{"formula": "Zr4AlC3", "sg": "P63/mmc", "xc": "r2SCAN", "total magnetic moment per atom [μB/atom]": 0.00}
{"formula": "YNiF5", "sg": "C2/c", "xc": "r2SCAN", "total magnetic moment per atom [μB/atom]": 0.00}